## tetragonal Co3Pd in I4/mmm, (100) face, 7.2 Å film
DFT-PBEsol results
magnetic moment: 1.46 μB/atom

## orthorhombic Co2GaY2 in Cmmm
DFT (r2SCAN) results
magnetic moment: 0.38 μB/atom

## rock-salt CeSb, (110) face, 13.3 Å film
DFT-PBEsol results
magnetic moment: 0.41 μB/atom

## trigonal CoGePt in P3m1, (11-20) face, 4.0 Å film
BEEF-vdW results
magnetic moment: 0.54 μB/atom

## tetragonal CoNi4Sc5 in P4/mmm, (110) face, 4.4 Å film
DFT-PBEsol results
magnetic moment: 0.00 μB/atom

## hexagonal ordered CrW0.5Mo0.5N2 in P-6m2, (11-20) face, 5.6 Å film
hybrid DFT (HSE06) results
magnetic moment: 0.51 μB/atom

## trigonal CrFe3Sb4 in P-3m1, (10-10) face, 10.2 Å film
DFT-PBEsol results
magnetic moment: 0.88 μB/atom

## FeIr3Ga2 in P4/mmm, (101) surface, 5.7 Å film
optB88-vdW results
magnetic moment: 0.62 μB/atom

## MnSe in P63/mmc, (11-20) surface, 9.4 Å film
DFT-PBEsol results
remark: not the ground state
magnetic moment: 1.97 μB/atom

## cementite-type CCr3, (010) face, 6.6 Å film
DFT-PBEsol results
magnetic moment: 0.12 μB/atom

## orthorhombic Co3Cr2Ir3 in Fmmm
DFT-PBEsol results
remark: doubtful
magnetic moment: 0.03 μB/atom

## orthorhombic BaF4Ni in Cmc21, (010) face, 21.6 Å film
PBEsol+U results
magnetic moment: 0.33 μB/atom

## Co3Pd2Pt, film with its surfaces parallel to the (100) planes, about 11 Å thick (on the ordered crystal's own axes), with Ni for the outermost Pd
DFT-PBEsol results
magnetic moment: 1.15 μB/atom

## YRuCo2Ga4 in R-3m, (10-10) surface, 4.7 Å film
DFT-PBEsol results
magnetic moment: 0.20 μB/atom

## rhombohedral CoPdPt2 in R-3m, (11-20) face, 6.8 Å film
DFT (r2SCAN) results
magnetic moment: 0.83 μB/atom

## monoclinic F4OV2 in C2/c
DFT (r2SCAN) results
magnetic moment: 0.57 μB/atom